Simulation summary

parallel-stacked bilayer MoS$_{2}$ in AbA BcB registry, in-plane lattice strained +1% along both axes, site letters run upward, cations lowercase and anions uppercase by r2SCAN+rVV10 (remark: not checked against measurements) -> vertical separation between the closest atomic planes of neighboring layers 3.095 angstrom, dipole potential step (upper vacuum relative to lower vacuum) -57.4 mV, rigid-layer shear mode frequency 21.3 cm^-1, out-of-plane rigid-layer mode frequency 36.1 cm^-1, energy separation of the two uppermost valence bands at the K point 61 meV, atom-averaged electrostatic potential of the upper layer minus that of the lower layer -56.2 mV
a bilayer of α-In2Se3 (fourfold side up) on α-In2Se3 (fourfold side down) in AbBcA BaCcB stacking, at -1% biaxial strain, sites lettered from the bottom, anions in capitals by LDA (remark: not checked against measurements; a layer's own planes slip at some shifts, so it may keep its form only by symmetry) -> vertical separation between the closest atomic planes of neighboring layers 2.818 angstrom, dipole potential step (upper vacuum relative to lower vacuum) 38.2 mV, rigid-layer shear mode frequency 13.4 cm^-1, out-of-plane rigid-layer mode frequency 23.1 cm^-1, atom-averaged electrostatic potential of the upper layer minus that of the lower layer 38.8 mV